First-principles data

With DFT (PBEsol), we obtain for the (11-20) surface of MnHgTe2 (space group R3m) (9.1 Å film) (remark: not the ground state) a theoretical Eg of 0.00 eV.

With optB88-vdW, we obtain for the tetragonal Al6Co(100) surface (space group No. 139) (7.0 Å thick film) a mean density of states in a window of roughly ±0.2 eV centred on EF of 0.595 states/eV per atom.

With PBE+D3, we obtain for the (001) surface of GeSiO4 (space group P-421m) (11.2 Å film) an IP of 6.27 eV.

Experimentally, SnO (P4/nmm) has an ionisation energy of 4.65 eV (film, p-type, measured in air, photoelectron spectroscopy in air). With DFT-LDA, we obtain for a 2D form of tetragonal stannous oxide (thickness of 2 layers) an IP of 4.53 eV.

Measurements on GaN (P63mc) find an ionisation energy of 7.5 eV (p-type; sum of electron affinity and band gap). Calculations on the zinc-blende gallium(III) nitride(110) surface (space group No. 216) (6.4 Å thick film) with HSE06@PBE yield an IP of 6.65 eV.

When ZnSnP2 (chalcopyrite, I-42d) is measured, the electron affinity is 4.25 eV. With PBEsol+D3, we obtain for the ordered chalcopyrite zinc tin diphosphide(110) surface (4.0 Å thick film) a CBM depth below vacuum of 4.29 eV.

Calculations on the FeB-type titanium monosilicide(001) surface (5.0 Å thick film) with WC yield a mean density of states in a window of roughly ±0.2 eV centred on EF of 1.198 states/eV per atom.

Calculations on a Pd_Au center in cubic AuGeLi2 (space group No. 216) (1 in every 8 substituted) with DFT (PBE) (remark: doubtful: the k-mesh, or the interpolation on it, may be too coarse) yield a mean density of states in a window of roughly ±0.4 eV centred on EF of 0.264 states/eV per atom.

Calculations on LiGaSe2 (space group I-42d) with DFT (r2SCAN) yield an enthalpy of formation of -1.07 eV atom⁻¹.

Calculations on a Se_W^× center (next to 6 S) in trigonal ordered WS1.5Se0.5 (space group No. 156) (24-atom supercell, referenced to the pure elements) with PBE+D3(BJ) yield an energy of formation of 5.91 eV.

Calculations on rutile-type rhodium(IV) oxide with DFT (r2SCAN) yield a mean density of states in a window of roughly ±0.4 eV centred on EF of 0.563 states/eV per atom.

With DFT (PBEsol), we obtain for TaWMo (space group Fmm2) a mean density of states in a window of roughly ±0.2 eV centred on EF of 0.476 states/eV per atom.

Calculations on tetragonal ordered Mg0.5Zn0.5O (space group No. 115) with DFT-LDA yield a lattice parameter along the a axis of 3.216 Å and a unit cell dimension c of 4.428 Å.

With DFT (PBE), we obtain for a Pd_Ag center (site 2 of 3) in trigonal Ag5Au (space group No. 164) (1 in every 20 substituted) (remark: doubtful) a mean density of states in a window of roughly ±0.4 eV centred on EF of 0.259 states/eV per atom.

With DFT (PBEsol), we obtain for the monoclinic Br4InRb(010) surface (space group No. 14) (10.8 Å thick film) a CBM depth below vacuum of 4.46 eV.

Calculations on the (110) surface of Ni3In2Bi2 (space group C2/m) (11.9 Å film) with DFT (r2SCAN) yield a mean density of states in a window of roughly ±0.2 eV centred on EF of 0.542 states/eV per atom.

With DFT (PBEsol), we obtain for a (10-10)-oriented slab of H6MgSr2 (≈9-Å-thick layer with the outermost H substituted by Br, indices in the ordered crystal's lattice basis) an IP of 4.47 eV.

With PW91, we obtain for the (11-20) surface of MgCd2ZnS4 (space group P3m1) (8.0 Å film) a CBM depth below vacuum of 3.71 eV.

With PBE+D3(BJ), we obtain for a Sb_Bi^× center in rhombohedral BiSbTe3 (space group No. 160) (supercell of 35 atoms) a theoretical energy separation between the highest filled and lowest empty states of 0.053 eV.

With PBE+D3(BJ), we obtain for monoclinic Ga3SeTe2 (space group No. 12) an effective mass of electrons of 0.21 m_e.

Calculations on a sheet of SnPtS4 (space group P2/m) (3 layers) with HSE06@PBE yield a theoretical Eg of 1.85 eV.

With DFT (r2SCAN), we obtain for hexagonal GaRhTh (space group No. 189) a mean density of states in a window of roughly ±0.4 eV centred on EF of 0.607 states/eV per atom.

With DFT (PBEsol), we obtain for the orthorhombic B2FeNi(010) surface (space group No. 38) (4.3 Å thick film) a surface energy σ of 3.38 J/m2.

Calculations on TaNb4N5 (space group Amm2) with SCAN yield a mean density of states in a window of roughly ±0.4 eV centred on EF of 0.094 states/eV per atom.